Compound	Functional	Remark	Result
the reaction CH2OH* → CHOH* + H* on Al-terminated Al3Ta(110)	harmonic transition-state theory on r2SCAN+rVV10//rev-vdW-DF2	the same calculation in rev-vdW-DF2 missed its lab check on barriers	log10(k_1/s⁻¹), forward step, T = 200 °C -2.7; log10(k_1/s⁻¹), forward step, T = 300 °C 0.0; log10(k_1/s⁻¹), forward step, T = 400 °C 1.9; log10 k_b (s⁻¹ per site, unit coverages) at 300 °C 9.0
dissociation of adsorbed BC into adsorbed B and C on the (111) surface of rhodium	harmonic transition-state theory on optB88-vdW//rev-vdW-DF2	the same calculation in rev-vdW-DF2 missed its lab check on barriers	log10(k_1/s⁻¹), forward step, T = 200 °C 4.1; log10(k_1/s⁻¹), forward step, T = 300 °C 5.7; log10(k_1/s⁻¹), forward step, T = 400 °C 6.8; log10 k_b (s⁻¹ per site, unit coverages) at 300 °C 3.3
the reaction PF2O* → PFO* + F* on Mo(110)	harmonic transition-state theory on RPBE//rev-vdW-DF2	-	log10(k_1/s⁻¹), forward step, T = 200 °C 7.8; log10(k_1/s⁻¹), forward step, T = 300 °C 8.7; log10(k_1/s⁻¹), forward step, T = 400 °C 9.4; log10 k_b (s⁻¹ per site, unit coverages) at 300 °C 4.0
reaction Mo(N(CH3)2)N* → Mo(N(CH3)2)* + N* on Mo/N-terminated β-Mo2N(001)	harmonic transition-state theory on RPBE//rev-vdW-DF2	-	log10(k_1/s⁻¹), forward step, T = 200 °C -2.0; log10(k_1/s⁻¹), forward step, T = 300 °C 0.6; log10(k_1/s⁻¹), forward step, T = 400 °C 2.4; log10 k_b (s⁻¹ per site, unit coverages) at 300 °C 6.0
surface reaction cyclo[C(CHCH2)CCCHCH](ads) → cyclo[C(CHCH)CCCHCH](ads) + H(ads) on Ru(10-15)	harmonic transition-state theory on optB88-vdW//rev-vdW-DF2	the same calculation in rev-vdW-DF2 missed its lab check on barriers	log10(k_1/s⁻¹), forward step, T = 200 °C 6.8; log10(k_1/s⁻¹), forward step, T = 300 °C 7.8; log10(k_1/s⁻¹), forward step, T = 400 °C 8.5; log10 k_b (s⁻¹ per site, unit coverages) at 300 °C 6.6
CHCHCHCCHCO + O → CCHCHCCHCO + OH reaction with all species adsorbed on Ir(111)	harmonic transition-state theory on r2SCAN+rVV10//rev-vdW-DF2	the same calculation in rev-vdW-DF2 missed its lab check on barriers	lg(k_f/s⁻¹) at 200 °C, site-normalised, unit coverages -5.1; lg(k_f/s⁻¹) at 300 °C, site-normalised, unit coverages -1.7; lg(k_f/s⁻¹) at 400 °C, site-normalised, unit coverages 0.6; log10 k_b (s⁻¹ per site, unit coverages) at 300 °C 0.8
CH3CH(ads) → CH2CH(ads) + H(ads) on Si-terminated CoSi2(111)	harmonic transition-state theory on rev-vdW-DF2	this method missed its lab check on barriers	log10(k_1/s⁻¹), forward step, T = 200 °C 2.2; log10(k_1/s⁻¹), forward step, T = 300 °C 4.0; log10(k_1/s⁻¹), forward step, T = 400 °C 5.3; log10 k_b (s⁻¹ per site, unit coverages) at 300 °C 3.6
reaction cyclo[C(CH)CHCHCHCH]* → cyclo[CCHCHCHCH]* + CH* on Ni-terminated δ-Ni2Si(100) (axes b < a < c)	harmonic transition-state theory on rev-vdW-DF2	this method missed its lab check on barriers	log10(k_1/s⁻¹), forward step, T = 200 °C -7.4; log10(k_1/s⁻¹), forward step, T = 300 °C -3.8; log10(k_1/s⁻¹), forward step, T = 400 °C -1.3; log10 k_b (s⁻¹ per site, unit coverages) at 300 °C 3.9
SiI3N(CH3)2(ads) → SiI2N(CH3)2(ads) + I(ads) on Si-terminated tetragonal WSi2(112)	harmonic transition-state theory on r2SCAN+rVV10//rev-vdW-DF2	the same calculation in rev-vdW-DF2 missed its lab check on barriers	log10(k_1/s⁻¹), forward step, T = 200 °C 9.1; log10(k_1/s⁻¹), forward step, T = 300 °C 9.7; log10(k_1/s⁻¹), forward step, T = 400 °C 10.2; log10 k_b (s⁻¹ per site, unit coverages) at 300 °C -6.9; log10 of the probability of reaction per surface impingement from the gas at 300 °C 0.0
N(CH3)3 transfer from adsorbed Al(N(CH3)3) to the Al-terminated RuAl(100) surface leaving an adsorbed Al atom	harmonic transition-state theory on rev-vdW-DF2	this method missed its lab check on barriers; only an estimate, as no saddle converged	log10(k_1/s⁻¹), forward step, T = 200 °C 11.0; log10(k_1/s⁻¹), forward step, T = 300 °C 11.3; log10(k_1/s⁻¹), forward step, T = 400 °C 11.5
H2O_ads + O_ads → 2 OH_ads over Al3Ti(110) with Al termination	harmonic transition-state theory on RPBE//rev-vdW-DF2	-	lg(k_f/s⁻¹) at 200 °C, site-normalised, unit coverages 10.3; lg(k_f/s⁻¹) at 300 °C, site-normalised, unit coverages 10.5; lg(k_f/s⁻¹) at 400 °C, site-normalised, unit coverages 10.7; log10 k_b (s⁻¹ per site, unit coverages) at 300 °C 8.9
the reaction Al(C2H5)I* → AlI* + C2H5* on Al-terminated θ-CuAl2(001)	harmonic transition-state theory on optB88-vdW//rev-vdW-DF2	the same calculation in rev-vdW-DF2 missed its lab check on barriers	log10(k_1/s⁻¹), forward step, T = 200 °C 6.5; log10(k_1/s⁻¹), forward step, T = 300 °C 7.5; log10(k_1/s⁻¹), forward step, T = 400 °C 8.2; log10 k_b (s⁻¹ per site, unit coverages) at 300 °C 9.3
reaction H2* + Br* → HBr* + H* on Si-terminated TiSi(210) (axes b < c < a)	harmonic transition-state theory on optB88-vdW//rev-vdW-DF2	the same calculation in rev-vdW-DF2 missed its lab check on barriers	lg(k_f/s⁻¹) at 200 °C, site-normalised, unit coverages -2.9; lg(k_f/s⁻¹) at 300 °C, site-normalised, unit coverages 0.0; lg(k_f/s⁻¹) at 400 °C, site-normalised, unit coverages 2.0; log10 k_b (s⁻¹ per site, unit coverages) at 300 °C 10.4
the reaction SiH2Cl* → SiH2* + Cl* on Si/Ti-terminated C54-TiSi2(131) (axes a < b < c)	harmonic transition-state theory on rev-vdW-DF2	this method missed its lab check on barriers	log10(k_1/s⁻¹), forward step, T = 200 °C 12.2; log10(k_1/s⁻¹), forward step, T = 300 °C 12.3; log10(k_1/s⁻¹), forward step, T = 400 °C 12.4; log10 k_b (s⁻¹ per site, unit coverages) at 300 °C 3.8
surface reaction AlBrCl* → AlCl* + Br* on the Al-terminated γ-TiAl(110) surface	harmonic transition-state theory on rev-vdW-DF2	this method missed its lab check on barriers	log10(k_1/s⁻¹), forward step, T = 200 °C 9.6; log10(k_1/s⁻¹), forward step, T = 300 °C 10.1; log10(k_1/s⁻¹), forward step, T = 400 °C 10.5; log10 k_b (s⁻¹ per site, unit coverages) at 300 °C 11.5
the reaction CH3C(CH)CH* → CH3CCH* + CH* on Si-terminated Mo3Si(110)	harmonic transition-state theory on optB88-vdW//rev-vdW-DF2	the same calculation in rev-vdW-DF2 missed its lab check on barriers	log10(k_1/s⁻¹), forward step, T = 200 °C 1.0; log10(k_1/s⁻¹), forward step, T = 300 °C 3.0; log10(k_1/s⁻¹), forward step, T = 400 °C 4.4; log10 k_b (s⁻¹ per site, unit coverages) at 300 °C 9.0